formula & symmetry & theory & cell volume per atom [Å3/atom] \\
\hline
GeNaSb & P6_3mc & GGA-PBEsol & 27.4 \\
Be5S4Te & I-4m2 & SevenNet-0 (machine-learned potential) & 15.8 \\